First-principles data

Compound  System  Theory  Remark  Result
substitutional C on an Si site at the coincidence interface between Pnma NiSi(010) and Ta-terminated WC-type TaN(0001)  one solute per 1.42 nm² of interface, lattice-matched at 5:19 surface cells with a 7.4° twist, mismatch strain of 3.5% and -3% taken up by TaN  r²SCAN  this method missed its lab check; an idealized interface, with no sites tried inside the TaN; the host has moments that may be an artifact; the conductor would break within itself first  Rice-Wang strengthening energy per solute atom (positive = strengthening, negative = embrittling), solute remaining on the TaN surface -0.80 eV; ΔW_sep (solute on the TaN fracture surface) -0.09 J m⁻²
interstitial carbon at the coincidence boundary between IrAl(110) and the Ta-terminated (0001) surface of WC-type TaN  one solute per 1.14 nm² of interface, lattice-matched at 9:16 surface cells with a 5.9° twist, mismatch strain of -0.4% and -4.2% taken up by TaN  RPBE  the same calculation in r2SCAN missed its lab check; an idealized interface, with no sites tried inside the TaN; the conductor would break within itself first  Rice-Wang strengthening energy per solute atom (positive = strengthening, negative = embrittling), solute remaining on the IrAl surface 0.56 eV
substitutional Co_Ti at the coincidence-site interface of C54-structure TiSi2(001) with WC-structured TaN(0001) terminated by Ta  solute density one per 1.38 nm², 7:19 coincidence cell, 4.2° rotation, TaN strained by -1.2% and -1.8%, cell setting with a shortest and c longest  PBEsol  the same calculation in r2SCAN missed its lab check; an idealized interface, with no sites tried inside the TaN; may depend strongly on the coverage; the fracture surfaces are metastable; the conductor would break within itself first  Rice-Wang strengthening energy per solute atom (positive = strengthening, negative = embrittling), solute remaining on the TaN surface 1.28 eV
P on the Si site at the coincidence interface between tetragonal MoSi2(110) and N-terminated TiN(111)  one solute per 0.71 nm² of interface, lattice-matched at 4:9 surface cells with a 0.1° twist, mismatch strain of 0.9% and 0.6% taken up by TiN  RPBE  the same calculation in r2SCAN missed its lab check; an idealized interface, with no sites tried inside the TiN; the fracture surfaces are metastable  Rice-Wang strengthening energy per solute atom (positive = strengthening, negative = embrittling), solute remaining on the MoSi2 surface -0.96 eV
C in place of Si at the coincidence-lattice heterointerface of C54 TiSi2(001) and Ru(0001)  0.79 nm²/solute atom, surface cells 1:3, twist θ = 29.9°, ε(Ru) = 2% and 1.4%, a < b < c  RPBE  the same calculation in r2SCAN missed its lab check; an idealized interface, with no sites tried inside the Ru; may depend strongly on the coverage; the conductor would break within itself first  solute-induced change in the work of separation per solute atom in the Rice-Wang model, solute on the Ru side after fracture (negative = embrittling) -1.95 eV
interstitial hydrogen at the coincidence interface of NiAl(110) and wurtzite AlN(000-1) with N termination  one solute per 0.93 nm² of interface, lattice-matched at 8:11 surface cells with a 12.4° twist, mismatch strain of 3.7% and -2.7% taken up by AlN  r²SCAN  this method missed its lab check; an idealized interface, with no sites tried inside the AlN; the conductor would break within itself first; includes a transfer of charge that parted faces wouldn't have  Rice-Wang strengthening energy per solute atom (positive = strengthening, negative = embrittling), solute remaining on the AlN surface -2.35 eV; ΔW_sep (solute on the AlN fracture surface) -0.41 J m⁻²
Cr-doped Σ9 (114)[1-10] symmetric tilt grain boundary in bcc Mo  1 solute atom per 0.84 nm²  PBEsol  only its sign in r2SCAN was checked against measurements  Rice-Wang ΔW_sep per solute, most favorable free-surface site on either side of the fracture (< 0 embrittling) 0.74 eV
B at the Σ11 (113)[1-10] symmetric tilt grain boundary in fcc Au  one solute atom per 0.71 nm²  RPBE  only its sign in r2SCAN was checked against measurements  Rice-Wang change in cleavage work per impurity atom (negative when embrittling), impurity left in place on cleavage -0.46 eV
P substituting for Ru at the coincidence interface of RuAl(110) with N-terminated TiN(111)  one solute atom per 1.64 nm², matched at 13:21 surface cells, rotated by 11.3°, TiN strained by 1.7% and -1.2%  r²SCAN  this method missed its lab check; an idealized interface, with no sites tried inside the TiN; the host has moments that may be an artifact  Rice-Wang strengthening energy per solute atom (positive = strengthening, negative = embrittling), solute remaining on the RuAl surface -0.69 eV; ΔW_sep (solute on the RuAl fracture surface) -0.07 J m⁻²
S substituting for Al at the coincidence interface of Al3Sc(111) with N-terminated wurtzite AlN(000-1)  one solute atom per 1.16 nm², matched at 4:13 surface cells, rotated by 13.9°, AlN strained by 3.2% and 3.2%  PBEsol  the same calculation in r2SCAN missed its lab check; an idealized interface, with no sites tried inside the AlN; the conductor would break within itself first; the fracture surfaces are metastable  Rice-Wang strengthening energy per solute atom (positive = strengthening, negative = embrittling), solute remaining on the Al3Sc surface -1.27 eV
P at the coincidence interface of Cu(111) with Ti-terminated TiN(111)  one solute atom per 0.66 nm², matched at 4:3 surface cells, rotated by 30°, TiN strained by -2.4% and -2.4%  RPBE  the same calculation in r2SCAN missed its lab check; an idealized interface, with no sites tried inside the TiN; the conductor would break within itself first  solute-induced change in the work of separation per solute atom in the Rice-Wang model, solute on the Cu side after fracture (negative = embrittling) 0.07 eV
Ta on the W site at the (112)[1-10] symmetric tilt grain boundary in C11b WSi2  1 solute atom per 0.82 nm²  r²SCAN  not checked against measurements  Rice-Wang ΔW_sep per solute, most favorable free-surface site on either side of the fracture (< 0 embrittling) 0.46 eV; change in work of separation per unit area (solute at its most stable site on either fracture surface) 0.09 J m⁻²; solute segregation energy to the free surface of WSi2, substitutional bulk reference, most favourable site on either fracture surface (negative favours segregation) -0.20 eV
Pb at the coincidence interface of Mo(001) with TiN(001)  one solute atom per 0.79 nm², matched at 8:9 surface cells, rotated by 45°, TiN strained by -0.7% and -0.7%  r²SCAN  this method missed its lab check; an idealized interface, with no sites tried inside the TiN  solute-induced change in the work of separation per solute atom in the Rice-Wang model, solute on the Mo side after fracture (negative = embrittling) -2.35 eV; change in work of separation per unit area (solute on the Mo fracture surface) -0.47 J m⁻²
O at the Σ17 (530)[001] symmetric tilt grain boundary in bcc W  one solute atom per 0.88 nm²  RPBE  only its sign in r2SCAN was checked against measurements  Rice-Wang ΔW_sep per solute, most favorable free-surface site on either side of the fracture (< 0 embrittling) -2.89 eV
interstitial C at the coincidence interface of Al-terminated θ-CuAl2(001) with TiN(001)  one solute per 0.72 nm² of interface, lattice-matched at 1:4 surface cells with a 0° twist, mismatch strain of 0.3% and 0.3% taken up by TiN  RPBE  the same calculation in r2SCAN missed its lab check; an idealized interface, with no sites tried inside the TiN  Rice-Wang strengthening energy per solute atom (positive = strengthening, negative = embrittling), solute remaining on the CuAl2 surface 0.05 eV
interstitial F at the coincidence interface of tetragonal MoSi2(110) with N-terminated WC-type TaN(0001)  one solute atom per 0.71 nm², matched at 4:9 surface cells, rotated by 0.1°, TaN strained by 2.8% and 2.5%  r²SCAN  this method missed its lab check; an idealized interface, with no sites tried inside the TaN; the fracture surfaces are metastable; the host has moments that may be an artifact  Rice-Wang strengthening energy per solute atom (positive = strengthening, negative = embrittling), solute remaining on the MoSi2 surface -2.28 eV; ΔW_sep (solute on the MoSi2 fracture surface) -0.52 J m⁻²
magnesium segregated at the Ru(0001)∥N-terminated WC-type TaN(0001) coincidence interface  one solute per 1.01 nm² of interface, lattice-matched at 16:13 surface cells with a 13.9° twist, mismatch strain of 2.2% and 2.2% taken up by TaN  PBEsol  the same calculation in r2SCAN missed its lab check; an idealized interface, with no sites tried inside the TaN; the fracture surfaces are metastable  Rice-Wang strengthening energy per solute atom (positive = strengthening, negative = embrittling), solute remaining on the TaN surface -0.78 eV
Pd impurity at the fcc Cu Σ9[1-10](111)/(-1-15) asymmetric tilt grain boundary  1 solute atom per 1.00 nm²  RPBE  only its sign in r2SCAN was checked against measurements  Rice-Wang change in cleavage work per impurity atom (negative when embrittling), impurity left in place on cleavage 0.05 eV
tantalum at the coincidence-lattice interface between the (111) face of Cu and the (0001) face of Ti  interfacial solute density of one atom per 0.66 nm², 4:3 surface cells in coincidence at 30°, titanium layer strained by -0.6% and -0.6%  r²SCAN  this method missed its lab check; an idealized interface, with no sites tried inside the Ti; the conductor would break within itself first  solute-induced change in the work of separation per solute atom in the Rice-Wang model, solute on the Ti side after fracture (negative = embrittling) 1.51 eV; change in work of separation per unit area (solute on the Ti fracture surface) 0.36 J m⁻²
germanium at the coincidence-lattice interface of ruthenium (0001) with the titanium-terminated (111) face of TiN  one solute per 1.01 nm² of interface, lattice-matched at 16:13 surface cells with a 13.9° twist, mismatch strain of 0.3% and 0.3% taken up by TiN  RPBE  the same calculation in r2SCAN missed its lab check; an idealized interface, with no sites tried inside the TiN; the conductor would break within itself first  solute-induced change in the work of separation per solute atom in the Rice-Wang model, solute on the Ru side after fracture (negative = embrittling) -0.91 eV
F interstitial segregant at the (112)[1-10] symmetrical tilt grain boundary in C11b-type MoSi2  1 solute atom per 0.82 nm²  PBEsol  not checked against measurements; on the faces it's nearly two separate defects  Rice-Wang change in cleavage work per impurity atom (negative when embrittling), impurity left in place on cleavage -2.88 eV
Cl occupying an interfacial Si site in the coincidence-matched Si-terminated NiSi2(111)/Ta-terminated WC-type TaN(0001) heterostructure  one solute per 0.88 nm² of interface, lattice-matched at 7:12 surface cells with a 10.9° twist, mismatch strain of -1% and -1% taken up by TaN  r²SCAN  this method missed its lab check; an idealized interface, with no sites tried inside the TaN; the host has moments that may be an artifact; the conductor would break within itself first  Rice-Wang strengthening energy per solute atom (positive = strengthening, negative = embrittling), solute remaining on the TaN surface -4.39 eV; ΔW_sep (solute on the TaN fracture surface) -0.80 J m⁻²
Al substituting for Si at the coincidence interface of Si-terminated CoSi2(111) with Ru(0001)  one solute atom per 0.86 nm², matched at 7:13 surface cells, rotated by 5.2°, Ru strained by 2% and 2%  RPBE  the same calculation in r2SCAN missed its lab check; an idealized interface, with no sites tried inside the Ru; the conductor would break within itself first  solute-induced change in the work of separation per solute atom in the Rice-Wang model, solute on the Ru side after fracture (negative = embrittling) 1.37 eV
interstitial C at the coincidence interface of Si-terminated CoSi2(111) with two sheets of graphene  one solute in every 1.10 nm², 3:7 surface cells coincident, 10.9° twist, graphene lattice strained by 0.1% and 0.1%  RPBE+D4  the same calculation in r2SCAN missed its lab check; an idealized interface, with no sites tried inside the graphene; it's nearly two separate defects in one place; on the faces it's nearly two separate defects  Rice-Wang work-of-separation change ΔW_sep per segregated atom ending up on the exposed graphene (positive if strengthening) 5.46 eV
gallium at the coincidence-lattice interface of copper (111) with the oxygen-terminated (0001) face of α-quartz SiO2  one solute per 0.66 nm² of interface, lattice-matched at 4:1 surface cells with a 0° twist, mismatch strain of 2.8% and 2.8% taken up by SiO2  PBEsol  the same calculation in r2SCAN missed its lab check; an idealized interface, with no sites tried inside the SiO2; the conductor would break within itself first; the bare oxygen-rich face may have a lower form  solute-induced change in the work of separation per solute atom in the Rice-Wang model, solute on the Cu side after fracture (negative = embrittling) -0.09 eV
Al substituting for Mo at the coincidence interface of tetragonal MoSi2(110) with β-Si3N4(0001)  one solute per 0.53 nm² of interface, lattice-matched at 3:1 surface cells with a 29.9° twist, mismatch strain of 3.1% and 2.8% taken up by Si3N4  r²SCAN  this method missed its lab check; an idealized interface, with no sites tried inside the Si3N4; the fracture surfaces are metastable; may not be fully relaxed  Rice-Wang strengthening energy per solute atom (positive = strengthening, negative = embrittling), solute remaining on the MoSi2 surface 0.17 eV; ΔW_sep (solute on the MoSi2 fracture surface) 0.05 J m⁻²
aluminum at the coincidence-lattice interface between the (111) face of Cu and the (110) face of W  interfacial solute density of one atom per 1.11 nm², 10:8 surface cells in coincidence at 5.3°, tungsten layer strained by -0.3% and -2.3%  RPBE  the same calculation in r2SCAN missed its lab check; an idealized interface, with no sites tried inside the W; the conductor would break within itself first  solute-induced change in the work of separation per solute atom in the Rice-Wang model, solute on the Cu side after fracture (negative = embrittling) 0.21 eV
manganese at the coincidence-lattice interface of iridium (111) with the oxygen-terminated (0001) face of α-quartz SiO2  one solute per 0.83 nm² of interface, lattice-matched at 13:4 surface cells with a 13.9° twist, mismatch strain of -0.4% and -0.4% taken up by SiO2  PBEsol  the same calculation in r2SCAN missed its lab check; an idealized interface, with no sites tried inside the SiO2; the partner has distorted; the fracture surfaces are metastable; the bare oxygen-rich face may have a lower form  solute-induced change in the work of separation per solute atom in the Rice-Wang model, solute on the Ir side after fracture (negative = embrittling) 0.89 eV
Zn at the coincidence interface of Rh(111) with O-terminated α-quartz SiO2(0001)  one solute atom per 0.81 nm², matched at 13:4 surface cells, rotated by 13.9°, SiO2 strained by -1.5% and -1.5%  PBEsol  the same calculation in r2SCAN missed its lab check; an idealized interface, with no sites tried inside the SiO2; the fracture surfaces are metastable; the bare oxygen-rich face may have a lower form  solute-induced change in the work of separation per solute atom in the Rice-Wang model, solute on the Rh side after fracture (negative = embrittling) -0.68 eV
Ag at the Ir Σ3 (112)[1-10] symmetric tilt GB (fcc)  1 solute atom per 0.72 nm²  PBEsol  only its sign in r2SCAN was checked against measurements  Rice-Wang ΔW_sep per solute, most favorable free-surface site on either side of the fracture (< 0 embrittling) -1.57 eV
S at the [1-100](11-22) STGB in hcp Ru (tilt axis [1-100], boundary plane (11-22))  1 solute atom per 0.95 nm²  RPBE  only its sign in r2SCAN was checked against measurements  Rice-Wang change in cleavage work per impurity atom (negative when embrittling), impurity left in place on cleavage -3.16 eV
Mo at the coincidence interface of Ru(0001) with N-terminated wurtzite AlN(000-1)  one solute atom per 0.76 nm², matched at 4:3 surface cells, rotated by 30°, AlN strained by 0.5% and 0.5%  PBEsol  the same calculation in r2SCAN missed its lab check; an idealized interface, with no sites tried inside the AlN  solute-induced change in the work of separation per solute atom in the Rice-Wang model, solute on the Ru side after fracture (negative = embrittling) 0.44 eV